Simulation summary

SiO2(010) (#9) (film 4.4 angstroms in thickness) was studied in PBE+D3(BJ) (remark: doubtful: it includes the strain energy of another functional's geometry), where its surface formation energy equals 0.6 J/m2. In experiments on SiO2 (amorphous), the mean surface energy is 0.259 J/m² (296 K, heat of solution).